Zr2Si in the amorphous state, from a melt-quench simulation / GGA-PBEsol (remark: a learned potential made the glass) / shortest Si–Si distance 2.32 angstrom / separation of the closest Si–Zr pair 2.52 angstrom / shortest Zr–Zr distance 2.68 angstrom
YSi (Cmcm), randomly placed Si vacancies, 6.2 per 100 lattice sites, or 12% of the Si sites / GGA-PBEsol / shortest Si–Si distance 2.42 angstrom / minimum interatomic distance r_min for Si-Y pairs 2.83 angstrom / shortest Y–Y distance 3.43 angstrom